Simulation summary

Crystal; Symmetry; System; Functional; Remark; Result
Ta4CuGa; No. 97; Ni atom occupying a Cu lattice site, 1/4 substitution; DFT-PBEsol; -; substitutional energy -0.64 eV
YLuS3; Cmcm; (110) surface, 3.6 Å film; mBEEF; -; electron affinity 4.54 eV
ordered Cs0.5Rb0.5BrF (110); No. 107; film thickness 11.8 Å; HISS; doubtful: it includes the strain energy of another functional's geometry; surface energy σ 0.08 J/m2
SrCa2Ga2 (100); No. 139; film thickness 12.1 Å; DFT-PBEsol; -; work function φ 2.84 eV
silver metaborate; No. 122; -; DFT-HSE06; -; atomic volume 9.2 Å^3/atom
Y3Au4Si4; No. 71; Ag atom occupying an Au lattice site (3-fold site), 12.5% Ag-doped; v2-sregTM; -; mean density of states in a window of roughly ±0.4 eV centred on E_F 0.383 states/eV per atom
Pt6S7O; No. 155; -; DFT-PBEsol; -; formation energy per atom -0.17 eV/atom
CrW5Os2S8; No. 1; -; DFT-r2SCAN; -; bulk modulus 150 GPa
4H-ZnS; P63mc; Sn substituting for S (site 1 of 2), 1 in 16; r²SCAN+D3(BJ)-ATM; -; substitutional energy 4.86 eV
manganese(II) pyroarsenate (110); No. 12; film thickness 10.4 Å; DFT-PBEsol; not the ground state; ionization energy 5.28 eV
YNb2Pd9; No. 123; neutral missing Pd atom (site 2 of 4), supercell of 24 atoms; DFT-PBEsol; -; mean density of states in a window of roughly ±0.4 eV centred on E_F 0.708 states/eV per atom
CsO3Br (11-20); No. 160; film thickness 9.7 Å; MS1; -; ionization energy 6.61 eV
Sc3Cu; Pnma; Li substituting for Cu, 1 in 8; DFT-r2SCAN; -; "unit-cell parameter a 6.257 angstrom; unit-cell parameter b 8.826 angstrom; c-axis length 6.104 angstrom; average distance from the dopant site to its 8 nearest neighbors 2.927 angstrom; ΔV_atom/V_atom 0.794 %"
CaMn2C2; No. 70; -; DFT-PBEsol; -; "density 5.131 g cm⁻³; mean nearest-neighbor separation 2.041 angstrom; unit-cell parameter a 6.027 angstrom; unit-cell parameter b 8.349 angstrom; c-axis length 8.950 angstrom; mean separation ⟨d⟩ between manganese and its 4 closest neighbors 1.940 angstrom"
ordered Ge1.5Si1.5C; No. 6; -; DFT (LDA); -; mean density of states in a window of roughly ±0.4 eV centred on E_F 0.174 states/eV per atom
Y2Pt4NiGa3; No. 21; Si atom occupying a Ga lattice site (8-fold site), 1/9 substitution; DFT-HSE06; doubtful: it includes the strain energy of another functional's geometry; substitutional energy -0.06 eV
Ba2ZnH6; No. 69; -; DFT-HSE06; -; calculated band gap 2.69 eV
HfPd3; -; thin (0001)-oriented layer, thickness ≈ 12 Å; DFT-HSE06; -; mean density of states in a window of roughly ±0.2 eV centred on E_F 0.167 states/eV per atom
Hf5Fe4Zn (110); No. 123; film thickness 8.8 Å; DFT-HSE06; doubtful: it includes the strain energy of another functional's geometry; surface energy σ 2.58 J/m2
HfPtSi; No. 62; Nb atom occupying a Hf lattice site, 1/8 substitution; DFT-HSE06; -; substitutional energy 0.95 eV
ordered Cd0.5Hg0.5S0.5Se0.5 (11-20); No. 156; film thickness 8.5 Å; DFT-r2SCAN; -; ionization energy 5.99 eV
ordered In0.25Al0.25Ga0.5P0.5Sb0.5; No. 1; -; HLE16; -; directionally averaged hole effective mass (harmonic mean) 0.186 m0
AuCuSn2; No. 164; -; DFT-PBEsol; -; atomic volume 20.4 Å^3/atom
barium nickel trioxide; No. 186; W atom occupying a Ni lattice site, 1/6 substitution; DFT-PBEsol; -; "unit-cell parameter a 5.637 angstrom; c-axis length 4.855 angstrom; average distance from the dopant site to its 6 nearest neighbors 1.937 angstrom; ΔV_atom/V_atom 3.124 %"